Computed values

We ran ωB97X-D3(BJ) on gaseous TaF5(SMe2) (name: (dimethyl sulfide)pentafluorotantalum) and found that its maximum F-Ta-S angle is 178 degrees.